The (100) facet of Ti₃ZrO₈ (Pca2₁, #29) was studied in r2SCAN (remark: with the H2O and NH3 split), where its ΔΔE_ads(H₂O − NH₃) at a metal/metalloid ion site equals -0.68 eV.